Ga<sub>5</sub>ZnSr<sub>2</sub> (space group Cmcm, orthorhombic) | DFT (r2SCAN) | interband ε2 (3 eV) 18 | interband ε2 (5 eV) 5.0